Calculated properties

According to binary-encounter-Bethe (BEB) theory on G0W0 levels//ωB97X-D3(BJ), gaseous NFCl (name: chlorofluoronitrogen) (remark: not checked against measurements) has an electron-impact TICS at 100 eV of 5.89 Å², an electron-impact TICS at 200 eV of 5.01 Å², an electron-impact TICS at 500 eV of 3.10 Å² and an electron-impact TICS at 1000 eV of 1.92 Å². At the binary-encounter-Bethe (BEB) theory on G0W0 levels//ωB97X-D3(BJ) level, gaseous PtOF (name: fluorooxoplatinum) (remark: not checked against measurements; a ground state's spin is unsure) shows an electron-impact TICS at 100 eV of 8.54 Å², an electron-impact TICS at 200 eV of 7.39 Å², an electron-impact TICS at 500 eV of 4.68 Å² and an electron-impact TICS at 1000 eV of 2.93 Å². At the binary-encounter-Bethe (BEB) theory on G0W0 levels//ωB97X-D3(BJ) level, gaseous ZnEtF (name: ethylfluorozinc) (remark: not checked against measurements) shows an electron-impact TICS at 100 eV of 9.86 Å², an electron-impact TICS at 200 eV of 8.58 Å², an electron-impact TICS at 500 eV of 5.59 Å² and an electron-impact TICS at 1000 eV of 3.58 Å². According to binary-encounter-Bethe (BEB) theory on G0W0 levels//ωB97X-D3(BJ), gaseous SnCl3Br (name: bromotrichlorotin) (remark: not checked against measurements) has an electron-impact TICS at 100 eV of 16.3 Å², an electron-impact TICS at 200 eV of 12.3 Å², an electron-impact TICS at 500 eV of 6.94 Å² and an electron-impact TICS at 1000 eV of 4.13 Å².